DFT results

| compound | space group | functional | average partial charge on strontium by Bader partitioning [e] | average partial charge on calcium by Bader partitioning [e] | average partial charge on germanium by Bader partitioning [e] |
|---|---|---|---|---|---|
| Sr2Ca3Ge4 | #14 | r2SCAN meta-GGA | 1.34 | 1.34 | -1.67 |